Calculated properties

PBEsol ΔSCF on r2SCAN+rVV10 geometries predicts that a surface W atom (bonded to 10 W, and to Cl of the adsorbate; 0.1 Å above the adsorbate-free surface's top heavy atom; one of 4 alike) beside intact adsorbed TaCl5 on bare (110)-oriented tungsten surface (0.88 nm⁻² coverage) (remark: its lab check passed, but had no case like this; partly dissociated, with a bond stretched by over 18%; at best metastable, as a reacted form is lower) has a W 4f7/2 binding energy (referenced to the Fermi level, calibrated to one measured line) of 31.30 eV and a W 4f7/2 binding energy shift relative to the substrate peak of -0.09 eV.